Zr3CN (Imm2) by AM05 (remark: doubtful: it includes the strain energy of another functional's geometry) → energy of mixing from Zr3N2 and Zr3C2 in the Immm structure -22.05 meV/atom